Computed values

With a mean-field microkinetic model on optB88-vdW//rev-vdW-DF2 (worse than guessing on published processes), we obtain for ABC-type thermal ALD of Ru on Ru(0001) (A = Ru(EtCp)2, B = NH$_{3}$, C = H$_{2}$) (doses: 10 Pa for 2 s then 100 Pa for 10 s then 100 Pa for 10 s, with 5 s purges) (remark: this model missed its lab check; the model has no sink for the precursor's carbon, so any that stays limits growth; no growth of Ru, with solid C favoured; that may be false, as this functional puts deposition too far uphill) a net number of Ru atoms deposited per unit area per cycle at 100 °C of 0.00 atoms/nm², a net number of Ru atoms deposited per unit area per cycle at 200 °C of 0.00 atoms/nm² and a net number of Ru atoms deposited per unit area per cycle at 300 °C of 0.059 atoms/nm².